First-principles data

hybrid DFT (HSE06) run on wurtzite AlN, carbon incorporated on the nitrogen sublattice neighboring zinc incorporated on the aluminum sublattice (CN–ZnAl), charge -1, spin 1/2, about C3v symmetry, nucleus: Al with 4 N at 1.85 to 1.90 Å, 3.74 Å from the atom with the most spin, mean of 6 alike (remark: the isotropic part lacks core polarization) finished: smallest-magnitude principal value of the ²⁷Al hyperfine tensor = -0.56 MHz, principal ²⁷Al hyperfine coupling of second-largest magnitude = -1.47 MHz, largest-magnitude principal component of A(²⁷Al) = -1.59 MHz
hybrid DFT (HSE06) run on alpha-Al2O3 (space group R-3c, no. 167), carbon incorporated on the oxygen sublattice neighboring calcium incorporated on the aluminum sublattice (CO–CaAl), charge 0, spin 1/2, about C1 symmetry, nucleus: Al with 6 O at 1.84 to 2.02 Å, 2.56 Å from the atom with the most spin (remark: this charge is never the stable one; the isotropic part lacks core polarization) finished: smallest-magnitude principal value of the ²⁷Al hyperfine tensor = 16.5 MHz, principal ²⁷Al hyperfine coupling of second-largest magnitude = 17.3 MHz, largest-magnitude principal component of A(²⁷Al) = 21.0 MHz